Simulation summary

| compound | space group | case | method | remark | result |
|---|---|---|---|---|---|
| MgSnSi$_{2}$O$_{6}$ | R3, rhombohedral | atomically thin sheet, 1-layer slab | HSEsol | doubtful | CBM depth below vacuum 0.62 eV |
| Ge$_{2}$SbTeSe$_{2}$ | Pm, monoclinic | - | hybrid DFT (HSE06) | - | D(E) averaged from about 0.4 eV below to about 0.4 eV above E$_{F}$ 0.174 states/eV per atom |
| MgY2Sc | P4mm | (110) surface, 14.9 Å film | DFT (r2SCAN) | - | WF 3.18 eV |
| MnFeAs (10$\bar{1}$0) surface | P$\bar{6}$2m, hexagonal | 21.4 Å thick film | DFT (PBEsol) | - | net spin moment 1.48 μB/atom |
| RhTaO$_{4}$ | P2/c, monoclinic | point defect Ir$_\text{Rh}$, site fraction 1/4 | OFR2 | - | calculated widest gap in the density of states around E$_{F}$ 0.560 eV; calculated gap between the highest occupied and lowest unoccupied levels 0.560 eV |
| Hg$_{2}$Zn$_{4}$STe$_{5}$ | Cm, monoclinic | neutral point defect V$_\text{Hg}$ (next to 1 S and 3 Te), 36-atom supercell, referenced to the pure elements | hybrid DFT (HSE06) | doubtful: it includes the strain energy of another functional's geometry | defect formation energy 2.35 eV |
| Li2PdBr6 | P-31m | sheet, 4 layers | HSE06+D3 | - | mean distance to the closest neighbouring atom 2.513 angstrom; vertical height h between the lowest and highest atoms 21.78 angstrom; mean layer spacing 6.300 angstrom |
| Mo₂ReS₅Te | Cm | - | r2SCAN+D3(BJ)-ATM+SOC | doubtful: it includes the strain energy of another functional's geometry | E$_{f}$ -0.73 eV/atom |
| Sc2CrH6 | Fm-3m | Mo substituting for Cr, 1 in 4 | hybrid DFT (HSE06) | - | ΔE$_{sub}$ -0.27 eV |
| Sc$_{6}$SbSe$_{5}$ | C2/m, monoclinic | - | DFT (PBEsol) | - | E$_{f}$ -1.56 eV/atom |
| Mo$_{2}$RuNi (100) surface | I4/mmm, tetragonal | 7.6 Å thick film | DFT (LDA) | doubtful: it includes the strain energy of another functional's geometry | E$_{surf}$ 3.26 J m-2 |
| TiMoSi | P-62m | - | DFT (PBEsol) | - | D(E) averaged from about 0.2 eV below to about 0.2 eV above E$_{F}$ 0.918 states/eV per atom; shear modulus (VRH average) 84.84 GPa; isotropic Young's modulus in the Voigt–Reuss–Hill (VRH) scheme 222.7 GPa; elastic stiffness constant C$_{11}$ 324.3 GPa; elastic stiffness constant C$_{12}$ 153.9 GPa; elastic stiffness constant C$_{13}$ 141.0 GPa |
| AgAuSn (110) surface | F$\bar{4}$3m, cubic | 11.3 Å thick film | mBEEF | - | WF 4.56 eV |
| Na$_{2}$ZnGeO$_{4}$ | Pc, monoclinic | neutral point defect V$_\text{Na}$ (site 2 of 2), 32-atom supercell, referenced to the pure elements | DFT (PBEsol) | - | defect formation energy 4.40 eV |
| B8 aluminum monophosphide | - | point defect Te$_\text{P}$, site fraction 1/18 | LAK | - | D(E) averaged from about 0.4 eV below to about 0.4 eV above E$_{F}$ 0.056 states/eV per atom |
| Zr$_{3}$SnN (100) surface | Cmcm, orthorhombic | 6.9 Å thick film | vdW-DF2 | - | calculated electronic band gap 0.00 eV |
| CeY3Rh4P4 | C2 | - | hybrid DFT (HSE06) | - | D(E) averaged from about 0.4 eV below to about 0.4 eV above E$_{F}$ 0.411 states/eV per atom; mixing energy relative to YRhP and CeRhP in the I41md structure -1.413 meV per atom |
| CsRbGeCl$_{3}$Br | Amm2, orthorhombic | - | DFT (LDA) | doubtful: it includes the strain energy of another functional's geometry | mixing energy relative to Cs$_{2}$GeCl$_{3}$Br and Rb$_{2}$GeCl$_{3}$Br in the I4mm structure 2.469 meV per atom |
| SrCaZn$_{2}$As$_{3}$ | P$\bar{1}$, triclinic | neutral point defect V$_\text{Ca}$, periodic cell with 28 atoms | DFT (PBEsol) | - | calculated widest gap in the density of states around E$_{F}$ 0.293 eV; calculated gap between the highest occupied and lowest unoccupied levels 0.000 eV |
| Sn2Si4CGe5 | R3 | neutral O interstitial, 24-atom cell | DFT (PBEsol) | - | D(E) averaged from about 0.4 eV below to about 0.4 eV above E$_{F}$ 0.141 states/eV per atom |
| IrAl$_{3}$ | P6$_{3}$/mmc, hexagonal | point defect Co$_\text{Al}$ (11-fold site), doped with 16.7% cobalt | r2SCAN-L | - | D(E) averaged from about 0.4 eV below to about 0.4 eV above E$_{F}$ 0.519 states/eV per atom |
| SrCu$_{2}$Si$_{2}$ | I4/mmm, tetragonal | point defect Ag$_\text{Cu}$, site fraction 1/10 | DFT (r2SCAN) | - | length of lattice vector a 4.195 angstrom; c-axis length 9.963 angstrom; ⟨d$_{NN}$⟩ (dopant site, 4-fold coordination) 2.553 angstrom; per-atom volume change ΔV/V$_{0}$ 1.706 % |
| AuAsTe (010) surface | Cm, monoclinic | 10.0 Å thick film | DFT (LDA) | doubtful: it includes the strain energy of another functional's geometry | E$_{surf}$ 0.94 J m-2 |
| Al$_{2}$SbBi (110) surface | I$\bar{4}$2d, tetragonal | 17.7 Å thick film | DFT (LDA) | doubtful: it includes the strain energy of another functional's geometry | E$_{surf}$ 0.64 J m-2 |